Simulation summary

formula; space group; system; method; remark; result
tungstenite (WS2); P63/mmc, hexagonal; S-site Cl neighboring interstitial H, 2H polytype, at the measured lattice, charge 0, atom: Cl with 2 W at 2.54 Å and 6 S at 2.81 to 3.24 Å, part of the defect; HSE06 ΔSCF on r2SCAN geometries; such values missed their lab check, which had only other elements; Cl 2p core-level binding energy shift relative to substitutional Cl on the S site in charge state +1 -2.24 eV
m-ZrO2; -; O-site Cl neighboring O-site N, charge 0, on the O site with 3 Zr at 2.05 to 2.16 Å and the O site with 4 Zr at 2.15 to 2.27 Å, atom: Cl with 5 Zr at 2.44 to 3.29 Å and 9 O at 2.63 to 3.04 Å, part of the defect; r2SCAN ΔSCF; such values missed their lab check, which had only other elements; "Cl 2p core-level binding energy shift relative to substitutional Cl on the O site in charge state +1 -0.17 eV; initial-state contribution to the Cl 2p core-level shift relative to substitutional Cl on the O site in charge state +1 -0.16 eV; final-state relaxation contribution to the Cl 2p BE shift (reference: Cl on the O sublattice at charge +1) -0.01 eV"